Simulation summary

At the r²SCAN+rVV10 level, Al/V co-substituted anatase TiO2 with 1 Al and 1 V on the Ti sublattice per 16 f.u. (most favorable arrangement found, cell and ions relaxed, space group Pm, axes referred to ideal anatase, a ≤ b) (remark: this method missed its lab check; the cell is polar, so this may be a frozen ferroelectric's response) shows a soft-mode frequency along a of 45 cm-1, a soft-mode frequency along b of 209 cm-1, a soft-mode frequency along c of 323 cm-1, a soft-mode share of the ionic permittivity along a of 0.45, a soft-mode share of the ionic permittivity along b of 0.18 and a soft-mode share of the ionic permittivity along c of 0.13.
At the r²SCAN level, a Ga atom (bonded to 4 O at 1.80 to 1.90 Å) (the lower in coupling of 2 such) in amorphous gallium-zinc oxide (2:1 Ga:Zn) (defect-free, melt-quenched sample 5) (remark: such values missed their lab check; a learned potential made the glass) shows a quadrupole coupling C_Q of ⁷¹Ga of 20.3 MHz and a field-gradient asymmetry η of 0.32.
At the B3LYP-D4/C-PCM level, the fourth transition state in the aqueous cleavage of the Si-N bond of Si(OH)3-NHSiH3 (a cluster model of silicon nitride) by F⁻ (2 further explicit waters, etchant at 1 mol/L, associative path; at this point: Si-N breaks) shows a Si-N distance (bond to the leaving group) of 2.374 Å and a magnitude of the imaginary frequency of 177 cm-1.
At the HSE06 on r²SCAN geometries level, an In atom (with a share of the trapped electrons; neighbours O at 2.16, 2.21, 2.22, 2.30 and 2.38 Å; nearest metal Ga at 2.72 Å; 2.41 Å from the defect) at an O vacancy (charge 0; the missing O was bonded to 2 In and 1 Ga; nearest metals Ga at 1.5 Å, In at 2.4 Å, In at 2.5 Å, Zn at 2.9 Å and Ga at 2.9 Å) in amorphous In-Ga-Zn oxide (In:Ga:Zn = 2:3:1) (remark: such values missed their lab check, which had only other elements; a learned potential made the glass) shows a quadrupole coupling C_Q of ¹¹⁵In of 260 MHz and a field-gradient asymmetry η of 0.32.
At the HSE06-D3//r²SCAN+rVV10 level, NO(ads) on bare β-phase Si3N4(0001) (undissociated, 0.67 molecules/nm²) (remark: not checked against measurements; the surface is metastable, as it has a lower form) shows an adsorption energy (negative if bound) of -2.02 eV.
At the optB88-vdW//rev-vdW-DF2 level, RhCl2* → RhCl* + Cl* on Rh(211) precovered with 3.7 P/nm² (slab cell with a surface area of 1.07 nm²) (remark: the same calculation in rev-vdW-DF2 missed its lab check on clean surfaces' barriers) shows an activation barrier from the adsorbed reactant of 0.06 eV, a reverse activation barrier from the separately adsorbed products of 0.50 eV and an energy of the transition state less that on the clean surface, both relative to the gas of 0.70 eV.
According to transition-state theory on rev-vdW-DF2//r²SCAN+rVV10, the ligand transfer F* + SiH4 → H* + SiH3F, which hands H to a top Hf atom (originally bonded to 5 F and 3 O) on fluorinated monoclinic HfO2(-111), with 18.3 F per nm² (1.31 nm² cell) (remark: r2SCAN+rVV10 missed its lab check on barriers; the products lie above the transition state; the starting site has a lower form; the surface is metastable, as it has a lower form) has a log10 of the rate of crossing the barrier in s⁻¹ (from the gas at 1 Torr, per free site, 150 °C) of -9.4, a log10 of the rate of crossing the barrier in s⁻¹ (from the gas at 1 Torr, per free site, 250 °C) of -7.2, a log10 of the rate of crossing the barrier in s⁻¹ (from the gas at 1 Torr, per free site, 350 °C) of -5.7, a log10 of the rate constant of crossing the barrier in s⁻¹ (from the adsorbed state, 150 °C) of -1.8 and a log10 of the rate constant of crossing the barrier in s⁻¹ (from the adsorbed state, 250 °C) of 0.6.
According to binary-encounter-Bethe (BEB) theory on G0W0 levels//ωB97X-D3(BJ), gaseous tBuF (name: tert-butyl fluoride) (remark: not checked against measurements) has a total electron-impact ionization cross section at 100 eV of 12.0 Å², a total electron-impact ionization cross section at 200 eV of 9.85 Å², a total electron-impact ionization cross section at 500 eV of 5.93 Å² and a total electron-impact ionization cross section at 1000 eV of 3.63 Å².
According to binary-encounter-Bethe (BEB) theory on Hartree-Fock orbitals with an ωB97M-V threshold, gaseous SiCl3(NMe2) (name: trichloro(dimethylamino)silane) (remark: this method missed its lab check) has a peak total electron-impact ionization cross section of 18.7 Å².
At the r²SCAN+rVV10 + transition-state theory with a kT/h prefactor level, V_O near the SiO2/4H-SiC interface, polar (0001) and (000-1) faces (5.2 Å into the amorphous SiO2 from interface 1, the Si face, (0001), of 4H-SiC against SiO2, total charge 0, reaction: Si-Si + NH3 → Si-NH2 + H-Si) (remark: one path at one site in one model; an end point may not be fully relaxed; more than one step, with one saddle converged; not checked against measurements) shows a log10 of the zero-point-corrected reverse rate per second (at 125 °C) of -16.8 and a log10 of the zero-point-corrected reverse rate per second (at 400 °C) of -4.4.
At the r²SCAN+rVV10//rev-vdW-DF2 level, the reaction CHC* → CH* + C* on Ru/Si-terminated CsCl-type RuSi(110) precovered with 14.4 Si per nm² (slab cell with a surface area of 0.97 nm²) (remark: not checked against measurements; an adsorbed state may be short-lived; the surface itself rearranges) shows a reaction energy (each species adsorbed separately) of -0.91 eV.
According to r²SCAN, an O atom (bonded to 1 In, 1 Ga and 1 Zn at 1.85 to 2.13 Å) in non-crystalline In–Ga–Zn oxide with [In]:[Ga]:[Zn] = 4:1:1 (defect-free, melt-quenched sample 6) (remark: such values missed their lab check; a learned potential made the glass) has a quadrupole coupling C_Q of ¹⁷O of 4.24 MHz and a field-gradient asymmetry η of 0.44.